| Compound | System | Method | Shear modulus [GPa] | Young's modulus [GPa] |
|---|---|---|---|---|
| B1 lanthanum phosphide | spin-unpolarized | r²SCAN | 47.6 | 118 |